First-principles data

Crystal, Space group, Method, Result
La3MgAl, Cmcm, r2SCAN meta-GGA, resistivity times mean free path along worst axis 81.1 ×10⁻¹⁶ Ω m²
Hf2Zr3TiN6, C2/m, r2SCAN meta-GGA, resistivity times mean free path along worst axis 8.75 ×10⁻¹⁶ Ω m²
NbFe2Ni, No. 123, r2SCAN meta-GGA, resistivity times mean free path along worst axis 13.5 ×10⁻¹⁶ Ω m²; spin polarisation of current -48 %
CeNi4Al, Cmmm, r2SCAN meta-GGA, resistivity times mean free path along worst axis 15.7 ×10⁻¹⁶ Ω m²; spin polarisation of current -15 %
Y6Ru5Zn, No. 71, r2SCAN meta-GGA, resistivity times mean free path along worst axis 15.8 ×10⁻¹⁶ Ω m²
Ti4Fe3Cu, No. 123, r2SCAN meta-GGA, resistivity times mean free path along worst axis 15.8 ×10⁻¹⁶ Ω m²; spin polarisation of current 51 %
MgRh3Sn2, No. 65, r2SCAN meta-GGA, resistivity times mean free path along worst axis 29.4 ×10⁻¹⁶ Ω m²
Ti4NbMn, No. 12, r2SCAN meta-GGA, resistivity times mean free path along worst axis 20.8 ×10⁻¹⁶ Ω m²